PET-MAD-S 1.6+D3(BJ) (machine-learned potential) run on lithium indium gallium sulfide Li2InGaS4 (space group I-42m) finished: bulk elastic modulus = 48 GPa
DFT (PBEsol) run on sodium mercury sulfide NaHgS (space group C2/m), same cell size and shape as NaHgSe finished: bulk elastic modulus = 11 GPa